crystal; symmetry; case; functional; remark; frequency of the lowest phonon-scattering resonance, sharp or broad, determined from scattering phase shifts [THz]
monoclinic HfO2; P2_1/c; substitutional hydrogen impurity at the oxygen site (H(O)), threefold-coordinated O site, charge state -1, H displaced off-site on relaxation; PBEsol (partly with r2SCAN force constants) + T-matrix; "not checked against measurements; the defect's scattering is probably a little low; a charged defect's resonance can depend on the cell's size; the change in the bonds probably reaches beyond the atoms calculated; the host's anharmonic force constants fit less well than usual; rough, as an atom is too loosely held to be harmonic"; 2.3
ZnInGaO4; R3m; Cr on Zn's site, ordered model, charge +2, 2 unpaired electrons; HSE06 (partly with r2SCAN force constants) + T-matrix; "not checked against measurements; the defect's scattering is probably a little low; a charged defect's resonance can depend on the cell's size; leaves out scattering by the defect's spin or reorientation; the real, disordered material conducts heat much less well"; 2.5
4H-SiC; P6_3mc; substitutional zinc impurity at the silicon site (Zn(Si)), 4H, Si(h) site, q = -2; HSE06 (partly with r2SCAN force constants) + T-matrix; "not checked against measurements; the defect's scattering is probably a little low; a charged defect's resonance can depend on the cell's size; from a small supercell, whose images affect the defect strongly"; 5.4
wurtzite AlN; P63mc; interstitial Pt, neutral; HSE06 (partly with r2SCAN force constants) + T-matrix; not checked against measurements; 1.5
zinc-blende GaAs; -; substitutional chromium impurity at the gallium site (Cr(Ga)), charge state 0, 3 unpaired spins; HSE06 (partly with r2SCAN force constants) + T-matrix; "not checked against measurements; leaves out scattering by the defect's spin or reorientation; rough, as its electronic state depends on the k-points; rough, as an atom is too loosely held to be harmonic"; 0.61
MgO; Fm-3m; zinc interstitial (Zn(i)), charge state q = 0; HSE06 (partly with r2SCAN force constants) + T-matrix; not checked against measurements; 3.0
c-Si; -; potassium on a lattice site (K(Si)), charge state 0, 1 unpaired spin, K displaced from the lattice site; r2SCAN + T-matrix; "not checked against measurements; leaves out scattering by the defect's spin or reorientation; rough, as an atom is too loosely held to be harmonic"; 1.4
wurtzite GaN; P63mc; Se on N's site, charge +1; HSE06 (partly with r2SCAN force constants) + T-matrix; "not checked against measurements; the defect's scattering is probably a little low; a charged defect's resonance can depend on the cell's size"; 3.4
α-Al2O3; R-3c; substitutional tin impurity at the aluminum site (Sn(Al)), defect charge of -1; r2SCAN + T-matrix; "not checked against measurements; the defect's scattering is probably a little low; a charged defect's resonance can depend on the cell's size"; 3.6
zinc-blende InAs; -; substitutional carbon impurity at the arsenic site (C(As)), defect charge of -1; r2SCAN + T-matrix; "not checked against measurements; the defect's scattering is probably a little low; a charged defect's resonance can depend on the cell's size; the host's gap nearly or wholly closes in this functional"; 2.3
bixbyite In2O3; Ia-3; Pd on In's site, S6-symmetric In site, charge +1; HSE06 (partly with r2SCAN force constants) + T-matrix; "not checked against measurements; the defect's scattering is probably a little low; a charged defect's resonance can depend on the cell's size"; 4.1
zinc-blende GaP; F-43m; interstitial As, charge -1; r2SCAN + T-matrix; "not checked against measurements; the defect's scattering is probably a little low; a charged defect's resonance can depend on the cell's size"; 1.7